First-principles data

Crystal  Symmetry  Case  Method  Result
GaAl₂P₃  P3m1  -  PBEsol  bulk modulus K 86 GPa
ordered HgS₀.₆Se₀.₄  R3m  -  LDA  bulk modulus K 61 GPa
Ba₃PbTa₂O₉  P3̄m1  -  MACE-MPA-0 (machine-learned potential)  isotropic shear modulus μ (Hill approximation) 47.87 GPa; polycrystalline Young's modulus (Hill) 125.5 GPa; c11 184.9 GPa; c12 71.41 GPa; c13 79.62 GPa; c33 161.3 GPa
ordered Ge₀.₅Sn₀.₅O₂  P4̄m2  on the lattice of HfSnO4  PBE  mean nearest-neighbour (NN) spacing 2.005 angstrom; mean Ge-site bond distance (CN = 4) 1.980 angstrom